First-principles data

crystal; symmetry; functional; result
FeZr₆Br₁₄; Cmce; r²SCAN + spin-orbit coupling; "valence spin splitting 0.00 meV; valence spin splitting coefficient α 0.00 eV Å; conduction spin splitting 0.00 meV; conduction spin splitting coefficient α 0.00 eV Å"
double perovskite La₂MgZrO₆; -; r²SCAN + spin-orbit coupling; "valence spin splitting 0.00 meV; valence spin splitting coefficient α 0.00 eV Å; conduction spin splitting 0.00 meV; conduction spin splitting coefficient α 0.00 eV Å"
C₁₃H₁₀ClNO₂; P1̄; r²SCAN + spin-orbit coupling; "valence spin splitting 0.00 meV; valence spin splitting coefficient α 0.00 eV Å; conduction spin splitting 0.00 meV; conduction spin splitting coefficient α 0.00 eV Å"
C7H7BrO2; P21; r²SCAN + spin-orbit coupling; "valence spin splitting 0.00 meV; conduction spin splitting 5 meV"
C₅H₄Br₂CuN; P2₁/c; r²SCAN + spin-orbit coupling; "valence spin splitting 0.00 meV; valence spin splitting coefficient α 0.00 eV Å; conduction spin splitting 0.00 meV; conduction spin splitting coefficient α 0.00 eV Å"
LaTaO₄; Cmc2₁; r²SCAN + spin-orbit coupling; "valence spin splitting 12 meV; conduction spin splitting 52 meV; conduction spin splitting coefficient α 0.46 eV Å"
Li2BeSiO4; Pc; r²SCAN + spin-orbit coupling; "valence spin splitting 0.00 meV; conduction spin splitting 0.00 meV"
Ra₂PbHfO₆; Fm3̄m; r²SCAN + spin-orbit coupling; "valence spin splitting 0.00 meV; valence spin splitting coefficient α 0.00 eV Å; conduction spin splitting 0.00 meV; conduction spin splitting coefficient α 0.00 eV Å"
K₃CeSc₃Se₈; R3̄m; r²SCAN + spin-orbit coupling; "valence spin splitting 0.00 meV; valence spin splitting coefficient α 0.00 eV Å; conduction spin splitting 0.00 meV; conduction spin splitting coefficient α 0.00 eV Å"
MoCoGa; F-43m; r²SCAN + spin-orbit coupling; "valence spin splitting 32 meV; conduction spin splitting 6 meV; conduction spin splitting coefficient α 1.1 eV Å"
Li3PO4; Pnma; r²SCAN + spin-orbit coupling; "valence spin splitting 0.00 meV; valence spin splitting coefficient α 0.00 eV Å; conduction spin splitting 0.00 meV; conduction spin splitting coefficient α 0.00 eV Å"
Ca2LaVN4; Pmn21; r²SCAN + spin-orbit coupling; "valence spin splitting 0.00 meV; valence spin splitting coefficient α 0.12 eV Å; conduction spin splitting 0.00 meV"